{"compound": "NaBe2(BO3)F2", "space_group": "Cc", "method": "r2SCAN, of the electrons alone, at long wavelengths", "refractive index anisotropy (Δn)": 0.085, "refraction index": 1.371}
{"compound": "ordered K0.5Na0.5NbO3", "space_group": "R3, #146", "method": "r2SCAN, of the electrons alone, at long wavelengths", "refractive index anisotropy (Δn)": 0.081, "refraction index": 2.216, "experiment": "K0.5Na0.5NbO3 (alloy, Amm2): refractive index 2.23 (film, at 670 nm, along c, 298 K, approximate value, waveguide refractometry)"}